Computed values

a-InGaZnO4 surface, OH coverage 6.9 nm⁻², reaction O-H* + O-SiH2(NHtBu)* → (O)2SiH2* + tBuNH2 (later ligand exchange; following O-H* + SiH2(NHtBu)2 → O-SiH2(NHtBu)* + tBuNH2; the grafted Si is bonded to one O of the surface), 1.16 nm² cell by r2SCAN+rVV10 (remark: one patch of a glass that a learned potential made; the saddle covers only part of the step) -> R(H-N) in the transition-state geometry, new bond 1.03 Å, R(Si-O) in the transition-state geometry, new bond 2.26 Å, TS bond length of the O–H bond that is cleaved 2.17 Å, TS bond length of the Si–N bond that is cleaved 1.90 Å, lower bound on the imaginary frequency of the transition state 54 1/cm
bare TiN(100) slab, reaction MoCp2H2 → C10H11Mo* + H* (by C-H scission, with the H going to the surface's N; MoCp2H2 = bis(cyclopentadienyl)dihydridomolybdenum), 1.16 nm² cell by r2SCAN+rVV10 (remark: crowded by its periodic images) -> H–N separation at the saddle point for the bond that forms 1.28 Å, dTS(C–H) of the bond cleaved in the reaction 1.57 Å, lower bound on the imaginary frequency of the transition state 1419 1/cm
a-Si3N4 with 4.3 NH2/nm² and 4.3 NH/nm², reaction N-H* + SiMe2(nBu)(NMe2) → N-SiMe2(nBu)* + HNMe2 (SiMe2(nBu)(NMe2) = butyl(dimethylamino)dimethylsilane), 2.33 nm² cell by r2SCAN+rVV10 (remark: one patch of a glass that a learned potential made; the slab has a lower form) -> H–N separation at the saddle point for the bond that forms 1.05 Å, Si–N separation at the saddle point for the bond that forms 2.42 Å, dTS(N–H) of the bond cleaved in the reaction 1.76 Å, dTS(Si–N) of the bond cleaved in the reaction 1.90 Å, lower bound on the imaginary frequency of the transition state 121 1/cm, ZPE contribution to the energy of the transition state measured from the separated reactants 0.10 eV
alpha-cristobalite SiO2 (101) surface, single silanol coverage 4.9 /nm², reaction O-H* + SiMe3(NHSiMe3) → O-SiMe3* + SiMe3(NH2) (first ligand exchange), 1.63 nm² cell by r2SCAN+rVV10 -> R(H-N) in the transition-state geometry, new bond 1.03 Å, R(Si-O) in the transition-state geometry, new bond 2.21 Å, TS bond length of the O–H bond that is cleaved 1.97 Å, TS bond length of the Si–N bond that is cleaved 1.90 Å, lower bound on the imaginary frequency of the transition state 107 1/cm
hydroxylated (0001) surface of wurtzite-type ZnO, bearing 5.6 bridging OH groups per square nanometre, reaction O-H* + Sn(NMe2)4 → O-Sn(NMe2)3* + HNMe2 (first ligand exchange), 1.08 nm² cell by r2SCAN+rVV10 (remark: the polar slab has an unscreened field) -> R(H-N) in the transition-state geometry, new bond 1.34 Å, R(Sn-O) in the transition-state geometry, new bond 2.08 Å, TS bond length of the O–H bond that is cleaved 1.19 Å, TS bond length of the Sn–N bond that is cleaved 2.27 Å, lower bound on the imaginary frequency of the transition state 1024 1/cm
hydroxylated monoclinic ZrO2(001), with 7.5 bridging OH per nm², reaction O-H* + Hf(NEtMe)4 → O-Hf(NEtMe)3* + HNEtMe (first ligand exchange), 1.07 nm² cell by r2SCAN+rVV10 (remark: crowded by its periodic images) -> saddle-point distance R(H···N) of the bond formed in the reaction 1.38 Å, saddle-point distance R(Hf···O) of the bond formed in the reaction 2.14 Å, TS bond length of the scissile O-H bond 1.15 Å, TS bond length of the scissile Hf-N bond 2.19 Å, lower bound on the imaginary frequency of the transition state 426 1/cm
amorphous Al2O3 with 7.2×10¹⁴ OH/cm², reaction O-H* + SiMe3(NEt2) → O-SiMe3* + HNEt2 (SiMe3(NEt2) = (diethylamino)trimethylsilane), 1.11 nm² cell by r2SCAN+rVV10 (remark: one patch of a glass that a learned potential made; the slab has a lower form) -> H–N separation at the saddle point for the bond that forms 1.04 Å, Si–O separation at the saddle point for the bond that forms 2.28 Å, dTS(O–H) of the bond cleaved in the reaction 2.18 Å, dTS(Si–N) of the bond cleaved in the reaction 1.93 Å, lower bound on the imaginary frequency of the transition state 58 1/cm, ZPE contribution to the energy of the transition state measured from the separated reactants 0.16 eV
wurtzite CoO(0001) with 5.7 bridging OH per nm² (a model of cobalt's native oxide), reaction O-H* + Hf(NEtMe)4 → O-Hf(NEtMe)3* + HNEtMe (Hf(NEtMe)4 = tetrakis(ethylmethylamido)hafnium), 1.40 nm² cell by r2SCAN+rVV10 -> H–N separation at the saddle point for the bond that forms 1.57 Å, Hf–O separation at the saddle point for the bond that forms 2.19 Å, dTS(O–H) of the bond cleaved in the reaction 1.07 Å, dTS(Hf–N) of the bond cleaved in the reaction 2.25 Å, lower bound on the imaginary frequency of the transition state 141 1/cm, ZPE contribution to the energy of the transition state measured from the separated reactants 0.03 eV
Si(111) whose outermost Si atoms each hold one H, reaction Si-H* + Hf(NEtMe)4 → Si-Hf(NEtMe)3* + HNEtMe (ligand exchange on a hydrogen-ended surface), 1.15 nm² cell by r2SCAN+rVV10 (remark: crowded by its periodic images) -> R(H-N) in the transition-state geometry, new bond 1.30 Å, R(Hf-Si) in the transition-state geometry, new bond 4.55 Å, TS bond length of the Si–H bond that is cleaved 1.86 Å, TS bond length of the Hf–N bond that is cleaved 2.17 Å, lower bound on the imaginary frequency of the transition state 886 1/cm
amorphous HfO2 with 6.7×10¹⁴ OH/cm², reaction O-H* + SiMe2(nBu)(NMe2) → O-SiMe2(nBu)* + HNMe2 (SiMe2(nBu)(NMe2) = butyl(dimethylamino)dimethylsilane), 1.19 nm² cell by r2SCAN+rVV10 (remark: one patch of a glass that a learned potential made) -> H–N separation at the saddle point for the bond that forms 1.03 Å, Si–O separation at the saddle point for the bond that forms 2.43 Å, dTS(O–H) of the bond cleaved in the reaction 1.95 Å, dTS(Si–N) of the bond cleaved in the reaction 1.92 Å, lower bound on the imaginary frequency of the transition state 80 1/cm, ZPE contribution to the energy of the transition state measured from the separated reactants 0.16 eV